Within WC, Cd₃HgSe₄ (cadmium mercury selenide) [P4̄3m, No. 215] is found to have a bulk modulus K of 54 GPa.
Within PBEsol, the Pd-Au-Cu-Sn compound Pd₂AuCu₃Sn₆ [R3, No. 146] (remark: doubtful) is found to have an energy of mixing ΔE_mix (reference states: AuCuSn₂ and PdCuSn₂, both in space group R3) of -11.20 meV/atom.